Simulation summary

C on O's site next to C on O's site in alpha-quartz SiO2 (P3221) (charge -1, spin 1/2, about C1 symmetry, nucleus: O with 2 Si at 1.60 to 1.64 Å, 2.86 Å from the atom with the most spin) was studied in HSE06, where its principal ¹⁷O hyperfine value (smallest in size) equals -9.10 MHz, its principal ¹⁷O hyperfine value (middle in size) equals -9.24 MHz, its principal ¹⁷O hyperfine value (largest in size) equals -14.4 MHz and its core-polarization part of the isotropic ¹⁷O hyperfine coupling equals 1.08 MHz.